Q: What does r2SCAN give for Ca2MnAl3 (R-3m, rhombohedral)?
A: The crystallographic density D_x is 2.85 g/cm3, the energy relative to competing phases is -16 meV/atom, the E_coh per atom is 3.35 eV atom⁻¹ and the Fermi-level density of states is 0.31 per eV per atom.

Task: estimate the HSE06 result for CsLiMnS2 (I-4m2).
Answer: largest atomic magnetic moment 4.26 μB, saturation magnetic polarisation J_s 0.00 T and FM stabilisation energy against the most favourable competing order -80 meV per magnetic atom

Task: estimate the r2SCAN result for NaMgIrH6 (P-43m, cubic).
Answer: mean atomic volume 9 A^3/atom

Task: estimate the r2SCAN result for LuNbO3 (P-1, triclinic).
Answer: crystallographic density D_x 8.51 g/cm3 and E_coh per atom 7.04 eV atom⁻¹

Task: estimate the r2SCAN result for NaMn2P2 (I4/mmm).
Answer: formation energy from the elements -0.6 eV atom⁻¹

Q: What does r2SCAN give for the (110) surface of FrPtTlSb2 (Cmcm)?
A: The IP is 3.0 eV.

Q: What does r2SCAN give for Be4SiN4 (Pmma, orthorhombic)?
A: The mean atomic volume is 7 A^3/atom.

Task: estimate the r2SCAN result for AlMo4N5 (P3m1).
Answer: formation energy from the elements -0.7 eV atom⁻¹

Q: What does r2SCAN give for Y2Pt3Si (P-1, triclinic)?
A: The mean atomic volume is 19 A^3/atom.

Task: estimate the r2SCAN result for the (001) surface plane of ScPO4 (I41/a, tetragonal).
Answer: IP 8.0 eV

Task: estimate the r2SCAN+rVV10 result for Hg2Te (R3m, rhombohedral).
Answer: formation energy from the elements -0.1 eV atom⁻¹

Task: estimate the r2SCAN result for Fe11Co5 (Pm-3m, cubic).
Answer: mean atomic volume 11 A^3/atom